First-principles data

According to PBE, O$_6$Sn$_5$Zn (space group Cm, monoclinic) has a mean distance d$_{avg}$ of the 4 nearest atoms from the Zn site of 2.020 Å.
At the PBE level, CeGa$_2$SbTi$_2$ (space group P4mm, tetragonal) (under 2 GPa) shows a volumetric change of -2.990 %.
According to PBE, Nb2WMo2 (space group I4/mmm) (-4.5% uniaxial strain along [100], other dimensions held) has a mean NN distance of 2.729 Å, a shortest Nb–neighbor distance in the first coordination shell of 2.741 Å and a first-shell Nb bond distance (max.) of 3.333 Å.
At the PBE level, AgAlSSe (space group Cc, monoclinic) (-0.75% equibiaxial strain in (010)) shows an electron effective mass of 0.17 m0.
At the WC level, Al$_3$As$_2$P (space group P3m1, trigonal) (remark: without LO-TO splitting) shows a top zone-centre optical mode of 426 cm⁻¹.
At the r²SCAN level, Ge$_4$PbSe$_3$Te$_2$ (space group R3m, rhombohedral) (ε$_{biax}$ = +2.4% in the (0001) plane, all other strains zero) shows a harmonic mean of the directional hole effective masses of 0.386 m0, a strain energy E$_s$ of 9.607 meV/atom and an average in-plane stress (tensile positive) of 2.413 GPa.
At the PBE level, ordered Ge$_{0.25}$Si$_{0.75}$ (space group P3m1, trigonal) shows a cell volume per atom of 21.2 Å^3/atom.
At the r²SCAN level, A15 SiTa$_3$ (space group Pm$\bar{3}$n, cubic) shows a mean density of states in a window of roughly ±0.2 eV centred on E$_F$ of 1.015 states/eV per atom.